Calculated properties

crystal	symmetry	case	method	remark	result	experiment
La2Ni2Ir	Immm	-	r²SCAN+rVV10	-	shear modulus of elasticity 18 GPa; E-modulus 50 GPa	-
BaTa2O6	P-31m	-	HSE06 hybrid DFT	-	computed energy gap 5.96 eV	BaTa2O6 (orthorhombic): band gap = 4.1 eV
hexagonal intermetallic La3HfBi5	No. 193	-	r²SCAN+rVV10	-	net magnetic moment μ 0.00 μB per atom	-
Ti4N3	Cmmm	-	r2SCAN meta-GGA	-	volumetric mass density 5.17 g cm⁻³; energy relative to competing phases 14 meV/atom; cohesive energy of the solid 6.48 eV/atom; DOS at the Fermi level 0.52 per eV per atom	-
FeMoO4	P-1	-	r²SCAN+rVV10	-	ΔEf -1.91 eV/atom	FeMoO4 (phase not stated): formation enthalpy = -1075 kJ/mol (298 K)
tetragonal ordered Mg0.75Zn0.25S	No. 121	start: r²SCAN	GW (G₀W₀@r²SCAN)	-	computed energy gap 5.04 eV	-
cubic intermetallic DyAl3(221)	No. 221	-	r2SCAN meta-GGA	-	surface formation energy 1.21 J/m2	-
cubic TlPb15Se16 (thallium lead selenide)	No. 229	-	r²SCAN+rVV10	-	volumetric mass density 8.24 g cm⁻³; energy relative to competing phases 7 meV/atom; cohesive energy of the solid 3.52 eV/atom; DOS at the Fermi level 0.16 per eV per atom	-
GdBiSe3	R3m	-	r²SCAN+rVV10	-	energy of the next band above the CBM at the same k-point, relative to the CBM 0.94 eV; smallest separation ΔE_min to the next band for near-edge hole states 0.35 eV; smallest principal effective mass of holes 0.65 m₀; maximum eigenvalue of the hole effective-mass tensor 1.10 m₀; energy separation between the VBM and the opposite-spin valence band edge 0.08 eV; energy separation to the next band at the valence band maximum 0.43 eV	-
Ce4GeTe3	I4/mmm	-	r²SCAN+rVV10	-	mean atomic volume 32.1 Å^3/atom	-
monoclinic Mn2Al3Si2 (manganese aluminum silicide)	No. 8	(001) surface	r2SCAN meta-GGA	on the first side of (001), next to Al	dissociative adsorption barrier of gas-phase N2 (r2SCAN) 0.44 eV	-
CuAu-type In0.5Ga0.5P	-	calcium-on-indium substitution (Ca(In))	the study of a defect (r²SCAN, against HSE06's band edges, with one trapped carrier's self-interaction removed)	-	ΔEf of the defect at midgap under optimal growth conditions for its formation 1.81 eV	-